Simulation summary

Calculations on Ir₂ScB₂ (Fddd) with r2SCAN yield an E_f of -0.72 eV per atom.
With r²SCAN+rVV10, we obtain for scheelite-type WPbO₄ (I4₁/a) an average electron effective mass of 1.13 m_e.